Simulation summary

With DFT-r2SCAN, we obtain for orthorhombic Sr$_3$BaGe$_2$ in Pmc2$_1$ a k²_max (thickness-shear mode) of 1.2 %, a maximum e$_{31}$,f of 0.30 C/m2 and an energy harvesting figure of merit in the optimum orientation of 0.35 GPa.
Calculations on NiFeV4O12 in C2 with r2SCAN+U and HSE06 yield a k²_max (thickness-shear mode) of 1.4 %, a maximum e$_{31}$,f of 0.29 C/m2 and an energy harvesting figure of merit in the optimum orientation of 0.88 GPa.
With DFT-r2SCAN, we obtain for orthorhombic Ga$_2$GeO$_4$ in Ama2 a k²_max (thickness-shear mode) of 26.1 %, a maximum e$_{31}$,f of 0.85 C/m2 and an energy harvesting figure of merit in the optimum orientation of 10.6 GPa.
Calculations on hexagonal La$_4$SrSi$_3$O$_{13}$ in P6$_3$ with DFT-r2SCAN yield a k²_max (thickness-shear mode) of 0.1 %, a maximum e$_{31}$,f of 0.17 C/m2 and an energy harvesting figure of merit in the optimum orientation of 0.24 GPa.
Calculations on monoclinic NbCaSi$_2$O$_7$ in C2 with r2SCAN and HSE06 yield a k²_max (thickness-shear mode) of 4.6 %, a maximum e$_{31}$,f of 0.73 C/m2 and an energy harvesting figure of merit in the optimum orientation of 4.6 GPa.
With r2SCAN+rVV10 and r2SCAN, we obtain for monoclinic Al$_2$Ag$_2$Te$_3$S in C2 a k²_max (thickness-shear mode) of 2.1 %, a maximum e$_{31}$,f of 0.25 C/m2 and an energy harvesting figure of merit in the optimum orientation of 0.8 GPa.
Calculations on Gd3Bi5O12 in I-43m with r2SCAN and HSE06 yield a k²_max (thickness-shear mode) of 0.7 %, a maximum e$_{31}$,f of 0.24 C/m2 and an energy harvesting figure of merit in the optimum orientation of 0.36 GPa.
Calculations on ZnGaAlTe4 in I-4 with r2SCAN+rVV10 and r2SCAN yield a k²_max (thickness-shear mode) of 0.2 %, a maximum e$_{31}$,f of 0.09 C/m2 and an energy harvesting figure of merit in the optimum orientation of 0.08 GPa.
With r2SCAN+rVV10 and r2SCAN, we obtain for tetragonal Ga$_2$SeS$_2$ in I4$_1$md a k²_max (thickness-shear mode) of 0.6 %, a maximum e$_{31}$,f of 0.14 C/m2 and an energy harvesting figure of merit in the optimum orientation of 0.35 GPa.
With DFT-r2SCAN, we obtain for Na3SbS3 in P213 a k²_max (thickness-shear mode) of 1.5 %, a maximum e$_{31}$,f of 0.16 C/m2 and an energy harvesting figure of merit in the optimum orientation of 0.25 GPa.
With DFT-r2SCAN, we obtain for monoclinic CdSiAsP in Cc a k²_max (thickness-shear mode) of 0.5 %, a maximum e$_{31}$,f of 0.18 C/m2 and an energy harvesting figure of merit in the optimum orientation of 0.3 GPa.
Calculations on tetragonal Al$_4$C$_2$SeS in I$\bar{4}$ with DFT-r2SCAN yield a k²_max (thickness-shear mode) of 0.2 %, a maximum e$_{31}$,f of 0.20 C/m2 and an energy harvesting figure of merit in the optimum orientation of 0.5 GPa.
With DFT-r2SCAN, we obtain for polar Dion–Jacobson phase Nb$_2$NdCsO$_7$ a k²_max (thickness-shear mode) of 13.0 %, a maximum e$_{31}$,f of 1.05 C/m2 and an energy harvesting figure of merit in the optimum orientation of 4.2 GPa.
With DFT-r2SCAN, we obtain for rhombohedral TaCu$_3$TeS$_3$ in R3m a k²_max (thickness-shear mode) of 1.2 %, a maximum e$_{31}$,f of 0.16 C/m2 and an energy harvesting figure of merit in the optimum orientation of 0.44 GPa.
Calculations on monoclinic Zn$_3$CaF$_8$ in Cm with DFT-r2SCAN yield a k²_max (thickness-shear mode) of 3.4 %, a maximum e$_{31}$,f of 0.38 C/m2 and an energy harvesting figure of merit in the optimum orientation of 2.1 GPa.
Calculations on tetragonal Cd$_2$TeSe in I$\bar{4}$2d with r2SCAN+rVV10 and r2SCAN yield a k²_max (thickness-shear mode) of 1.2 %, a maximum e$_{31}$,f of 0.16 C/m2 and an energy harvesting figure of merit in the optimum orientation of 0.3 GPa.